Simulation summary

Formula  Symmetry  Method  Result
hexagonal ScVN₂ (scandium vanadium nitride)  #194  HSE06  calculated minimum direct energy gap 0.58 eV; calculated band gap with SOC 0.55 eV; calculated direct gap Eg,dir with spin-orbit coupling included 0.55 eV
NaC4N3  P-1  r2SCAN  elastic constant C11 24.6 GPa; elastic constant C12 14.7 GPa; elastic constant C13 8.7 GPa; elastic constant C22 40.8 GPa; elastic constant C23 23.2 GPa; elastic constant C33 56.5 GPa